Calculated properties

| Crystal | Symmetry | Theory | Remark | ΔHf [eV per atom] |
|---|---|---|---|---|
| AgAuBi₂ | Immm | SCAN | doubtful: it includes the strain energy of another functional's geometry | 0.13 |
| LaLuSc₂O₆ | P3̄m1 | MS2 | doubtful: it includes the strain energy of another functional's geometry | -3.52 |